compound & space group & functional & remark & result \\
\hline
RbSm2Ag3Se5 & Cmcm & r2SCAN+rVV10 & - & highest phonon frequency 199 cm-1; highest longitudinal phonon frequency at gamma 199 cm-1; mean phonon frequency 110 cm-1; Debye temperature of the mean phonon frequency 210 K; widest phonon gap 8 cm-1; zero point energy 20.4 meV/atom \\
LaNb4O6 & P4/mmm & DFT (r2SCAN) & has imaginary modes; may be too low, without LO-TO splitting & highest phonon frequency 679 cm-1 \\
InAsS3 & Pnma & r2SCAN+rVV10 & - & highest phonon frequency 366 cm-1; highest longitudinal phonon frequency at gamma 366 cm-1; mean phonon frequency 192 cm-1; Debye temperature of the mean phonon frequency 369 K; widest phonon gap 0 cm-1; zero point energy 35.7 meV/atom \\
A-type Pm2O3 & - & DFT (r2SCAN) & - & highest phonon frequency 599 cm-1; highest longitudinal phonon frequency at gamma 599 cm-1; mean phonon frequency 286 cm-1; Debye temperature of the mean phonon frequency 548 K; widest phonon gap 0 cm-1; zero point energy 53.1 meV/atom \\